TiIr (P4/mmm)
functional: r²SCAN
formation energy from the elements: -0.93 eV atom⁻¹

YbAu3Al7 (R-3c)
functional: r²SCAN
size of the spin moment per ytterbium atom with spin-orbit interaction included: 0.20 μB

BeSnP$_{2}$ (I$\bar{4}$2d, No. 122)
functional: r²SCAN
Pugh's ratio B/G: 1.43
longitudinal acoustic velocity: 6.20 km/s
transverse speed of sound: 3.73 km/s
Debye velocity: 4.13 km/s
Debye temperature θ$_{D}$: 454 K
minimum lattice thermal conductivity κ$_{min}$: 1.0 W/m-K

VAu$_{3}$Al (P$\bar{1}$, No. 2)
functional: r²SCAN
PDOS(E$_{F}$) of vanadium 3d orbitals per eV per atom of V: 0.98
PDOS(E$_{F}$) of gold 5d orbitals per eV per atom of Au: 0.080
PDOS(E$_{F}$) of aluminum 3p orbitals per eV per atom of Al: 0.23